1. orthorhombic TiK₃S₃ in No. 64: the study of doping limits (r2SCAN, against HSE06's band edges) p-type doping limit above the valence-band top -0.47 eV, n-type doping limit below the conduction-band bottom 0.21 eV
2. Ba3PdO4 in Pmmm: the study of doping limits (r2SCAN, against HSE06's band edges) p-type doping limit above the valence-band top -0.12 eV, n-type doping limit below the conduction-band bottom -0.18 eV